Computed values

## MgHfAs₂ in R-3m, No. 166
r2SCAN results
lattice constant a: 3.847 angstrom
unit-cell parameter c: 19.22 angstrom
calculated density: 7.132 g/cm^3
mean nearest-neighbour distance: 2.728 angstrom

## ScAgSn₂ in P4/mmm, No. 123
r2SCAN results
lattice constant a: 4.541 angstrom
unit-cell parameter c: 4.183 angstrom
calculated density: 7.514 g/cm^3
mean nearest-neighbour distance: 3.087 angstrom

## Zn2PBr in I-42d
r2SCAN results
lattice constant a: 5.708 angstrom
unit-cell parameter c: 11.51 angstrom
calculated density: 4.281 g/cm^3
mean nearest-neighbour distance: 2.387 angstrom

## BiGaF6 in R-3
r2SCAN results
lattice constant a: 5.265 angstrom
unit-cell parameter c: 14.53 angstrom
calculated density: 5.609 g/cm^3
mean nearest-neighbour distance: 1.940 angstrom

## Zn₂SiO₄ (zinc orthosilicate) in I-42m, No. 121, -0.5% [001] uniaxial strain
r2SCAN results
lattice constant a: 4.746 angstrom
unit-cell parameter c: 7.662 angstrom
calculated density: 4.289 g/cm^3
mean nearest-neighbour distance: 1.730 angstrom
shortest center-to-vertex distance in the Zn coordination polyhedron: 1.974 angstrom
longest center-to-vertex distance in the Zn coordination polyhedron: 1.974 angstrom
experimental value: unstrained Zn2SiO4 (willemite, R-3): density 4 g/cm³

## ordered MgSe₀.₅Te₀.₅ in P3m1, No. 156
r2SCAN results
lattice constant a: 4.391 angstrom
unit-cell parameter c: 7.136 angstrom
calculated density: 3.556 g/cm^3
mean nearest-neighbour distance: 2.631 angstrom
shortest center-to-vertex distance in the Mg coordination polyhedron: 2.572 angstrom
longest center-to-vertex distance in the Mg coordination polyhedron: 2.802 angstrom

## SrO2 in C2/c
r2SCAN results
lattice constant a: 7.252 angstrom
length of lattice vector b: 3.824 angstrom
unit-cell parameter c: 7.454 angstrom
calculated density: 4.386 g/cm^3
mean nearest-neighbour distance: 1.854 angstrom
β (conventional cell): 118.8 °
experimental value: SrO2 (I4/mmm): density 4.78 g/cm³

## GdAgO₂ in R-3m, No. 166
PBEsol results
lattice constant a: 3.563 angstrom
unit-cell parameter c: 18.36 angstrom
calculated density: 7.331 g/cm^3
mean nearest-neighbour distance: 2.096 angstrom
Ag–neighbour distance averaged over the 2 closest atoms: 2.028 angstrom